DFT results

tetragonal Mg3TaPd4 (P4/mmm, tetragonal); PET-OMat-S (machine-learned potential); atomic volume: 16.2 Å^3/atom
rhombohedral Ti3S5Se (R3, rhombohedral); r2SCAN+D3(BJ); lowest zone-centre optic mode frequency (negative when imaginary): 99.07 1/cm
orthorhombic NbVAl (Imma, orthorhombic); DFT (PBEsol); atomic volume: 15.2 Å^3/atom
hexagonal Ti6BSb2 (P-62m, hexagonal); MACE-MPA-0 (machine-learned potential); formation energy per atom: -0.50 eV atom⁻¹
orthorhombic MoCo2 (Immm, orthorhombic); DFT (r2SCAN); electronic DOS in a window of about ±0.2 eV centered on the Fermi energy: 0.821 states/eV per atom; mean carrier speed at the Fermi energy: 3.461 10⁵ m/s; spin polarization ratio near the Fermi energy: -39.83 %; largest atomic spin magnetic moment: 1.411 μB
Cs2HgCl (Cmcm); DFT (PBEsol); lowest zone-centre optic mode frequency (negative when imaginary): 15.26 1/cm
ZnGePAs (Cc); DFT (PBEsol) (remark: doubtful); electron band mass: 0.06 m_0
tetragonal ScAu2Zn (P4/mmm, tetragonal); HISS; theoretical E_gap: 0.00 eV